Calculations on an O atom (bonded to 2 In and 2 Zn; 2.85 Å from the defect) (the higher in shift of 2 such) at an O vacancy holding two H (charge 0; as two H on metals; the missing O was bonded to 4 In; nearest metals In at 2.3 Å, In at 2.6 Å, In at 2.6 Å, In at 2.8 Å and Zn at 3.0 Å) in amorphous In-Zn-O with In:Zn = 1:2 with r²SCAN (remark: not checked against measurements; a learned potential made the glass; with the core hole its sign may differ) yield an O 1s binding energy shift in the initial-state approximation, relative to the O mean in the pristine film of 0.28 eV and an initial-state O 1s core-level binding energy shift relative to the same atom in the defect-free structure of -0.08 eV.

Calculations on the etch step (*Si)(*SiH)2SiH + F2(g) → (*SiH)2SiHF + *SiF (F2 breaking the Si-Si back bond) on Si(110), with one H on each top Si atom (1.25 nm² cell) with RPBE//r2SCAN+rVV10 (remark: not checked against measurements) yield a reaction energy from separated reactants to product of -6.41 eV.

With PBEsol (partly with r2SCAN force constants) + T-matrix and Boltzmann transport, we obtain for K on C's site in 3C-SiC [F-43m] (charge +3, no free-carrier scattering, 1e20 defects/cm³) (remark: the same calculation in r2SCAN missed its lab check on dopants that give free carriers; may not be converged in the phonon mesh; from a small supercell, whose images affect the defect strongly) a lattice thermal conductivity at 300 K with defect scattering from the mass difference only of 328 W/m-K.

Calculations on GaAs (F-43m) with S on 3.12% of the As sites (6.9×10²⁰ cm⁻³) (periodic array of neutral dopants, at the undoped r2SCAN lattice, no spin-orbit coupling) with HSE06 on r2SCAN geometries (remark: not checked against measurements) yield a Fermi energy measured from the bottom of the conduction band for rigid filling of the undoped host bands with as many electrons of 0.740 eV and a rigid-band density of states at the Fermi level of the undoped host at the same electron concentration of 4.4e+21 per eV per cm³.

With a collision-limit estimate on ωB97M-V//PBE0-D3(BJ), we obtain for the gas-phase reaction B(NMe2)(OiPr)2 → B(NMe2)(OiPr) + OiPr (remark: not checked against measurements) a log10 of an upper bound on the high-pressure rate constant in s⁻¹ at 200 °C of -38.7, a log10 of an upper bound on the high-pressure rate constant in s⁻¹ at 300 °C of -28.2 and a log10 of an upper bound on the high-pressure rate constant in s⁻¹ at 400 °C of -20.9.

Calculations on B19 WIr [Pmma] ((011)-oriented single crystal, current direction [100], completely diffuse boundary scattering at the surfaces) with r2SCAN + a Boltzmann size-effect model (remark: not checked against measurements; its bulk resistivity comes from a calculation that missed its lab check) yield a thin-film resistivity at 295 K and 5 nm thickness of 18.3 μΩ cm, a thin-film resistivity at 295 K and 10 nm thickness of 15.2 μΩ cm and a thin-film resistivity at 295 K and 20 nm thickness of 13.4 μΩ cm.

Calculations on gaseous InF3(PMe3) (name: trifluoro(trimethylphosphine)indium) with ωB97M-V//ωB97X-D3(BJ) yield an energy of the optimised cation (weakly bound fragments) relative to the cation at the neutral geometry of -1.63 eV.

With harmonic transition-state theory on rev-vdW-DF2, we obtain for the reaction MoO2I2* → MoO2I* + I* on Si-terminated hexagonal MoSi2(10-11) (remark: this method missed its lab check on barriers; it probably has a faster way to split) a lg(k_fwd/s⁻¹) at 200 °C of 11.8, a lg(k_fwd/s⁻¹) at 300 °C of 11.9, a lg(k_fwd/s⁻¹) at 400 °C of 11.9 and a log₁₀ of the surface reaction probability per collision from the gas phase at 300 °C of 0.0.

With ωB97M-V/SMD//B3LYP-D4, we obtain for the aqueous reaction of water with the SiGe model cluster Si(GeH₃)(OH)₂-GeH₃ that breaks the Si–Ge bond (associative reaction in pure water with 3 more waters included explicitly) (remark: this method missed its lab check) an electronic energy of the post-reaction complex with respect to the separated reactants of -125.1 kJ mol⁻¹.

Calculations on the reaction C3H9OSi* + H2O → C3H10OSi + OH* at a full inhibitor layer of (dimethylamino)trimethylsilane (bound by SiMe3(NMe2) + H* → SiC3H9* + C2H7N; 2.8 per nm²) on Cu2O(100) with 5.6 bridging OH per nm² (a model of copper's native oxide) (1.43 nm² cell, gas at 10 Pa) with transition-state theory on rev-vdW-DF2//r2SCAN+rVV10 (remark: r2SCAN+rVV10 missed its lab check on layers' densities and losses; no saddle was found) yield a lg(r_net / s⁻¹) per site, competing pathways excluded, T = 150 °C of -3.7, a lg(r_net / s⁻¹) per site, competing pathways excluded, T = 250 °C of -2.6, a lg(r_net / s⁻¹) per site, competing pathways excluded, T = 350 °C of -1.8 and a lg(r_net / s⁻¹) per site, competing pathways excluded, T = 450 °C of -1.2.

Calculations on the reaction Al(CH3)ClI* → Al(CH3)I* + Cl* on Al-terminated γ-TiAl(110) with r2SCAN+rVV10//rev-vdW-DF2 (remark: the same calculation in rev-vdW-DF2 missed its lab check; the slab's lower magnetic state isn't used) yield a forward barrier Ea,fwd, referenced to the adsorbed reactant of 0.24 eV and a transition-state energy relative to the gas-phase reactant of -1.71 eV.

Calculations on H2 adsorbed on a full inhibitor layer of benzaldehyde (bound by benzaldehyde → C7H5O* + ½ H2; 2.0 per nm²) on bare Mo(110) (1.54 nm² cell) with r2SCAN+rVV10 (remark: this method missed its lab check on layers' densities and losses) yield an energy change on adsorption of the intact molecule (negative if bound) of -0.34 eV.

With transition-state theory on optB88-vdW//r2SCAN+rVV10, we obtain for the reaction O-H* + MoO2Cl2 → O-MoO2Cl* + HCl at a full inhibitor layer of 3-hexyne (bound by hexyne + H* → C6H11*; 2.7 per nm²) on amorphous TiO2 with 4.1 OH per nm² (1.46 nm² cell, gas at 10 Pa) (remark: not checked against measurements; an unconfirmed saddle; one patch of a glass that a learned potential made; the separated products may be too high; with estimated vibrations) a lg(r_net / s⁻¹) per site, competing pathways excluded, T = 250 °C of 3.1, a lg(r_net / s⁻¹) per site, competing pathways excluded, T = 400 °C of 2.8 and a lg(r_net / s⁻¹) per site, competing pathways excluded, T = 550 °C of 2.6.

Calculations on the gas-phase reaction MoCp(allyl)(CO)2 + NH3 → MoCp(NH2)(CO)2 + propene with ωB97M-V//PBE0-D3(BJ) (remark: not checked against measurements) yield a ΔH_rxn at 298 K of 66.0 kJ mol⁻¹, a ΔG (298 K, 1 bar) of 53 kJ mol⁻¹, a ΔG (500 K, 1 bar) of 44 kJ mol⁻¹ and a ΔG (700 K, 1 bar) of 35 kJ mol⁻¹.

With optB88-vdW//r2SCAN+rVV10, we obtain for tricarbonyl(2,3-dimethylbutadiene)ruthenium adsorbed on a full inhibitor layer of acetic acid (bound by AcOH → C2H3O2* + ½ H2; 6.7 per nm²), less one molecule per cell, on bare Cu(111) (1.48 nm² cell) (remark: not checked against measurements; the inhibitors move aside, over an unknown barrier) an energy change on adsorption of the intact molecule (negative if bound) of -0.79 eV.

With LDA, we obtain for Ga-doped layered hexagonal Al₀.₆₇Sc₀.₃₃N (8.33% of cation sites, layers held flat) (film constrained in plane to the (0001) net of the wurtzite phase, equibiaxial strain +1%, alloy modeled by one Al₂₈Sc₁₆Ga₄N₄₈ SQS) (remark: not checked against measurements) a total energy difference with respect to the wurtzite-phase film of 138.9 meV per formula unit.